According to transition-state theory on optB88-vdW//r²SCAN+rVV10 (no better than guessing on published processes), the initial uptake of tetrakis(tert-butoxo)hafnium after the inhibitor acetic acid (100 Pa; a layer with a one-molecule gap in each cell wherever it stays) on bare W(110) versus amorphous Si₃N₄ with surface densities of 4.3 nm⁻² NH₂ and 4.3 nm⁻² NH (precursor at 10 Pa) (remark: r2SCAN+rVV10 missed its lab check on sticking probabilities; first steps on ideal surfaces, not a film's selectivity; one patch of a glass that a learned potential made; the slab has a lower form; this approach missed its lab check on selectivity; uptake on W(110) is rough) has a decadic logarithm of the uptake rate ratio r(W(110))/r(Si₃N₄) at 150 °C of -19.4, a decadic logarithm of the uptake rate ratio r(W(110))/r(Si₃N₄) at 250 °C of -15.7 and a decadic logarithm of the uptake rate ratio r(W(110))/r(Si₃N₄) at 350 °C of -13.0.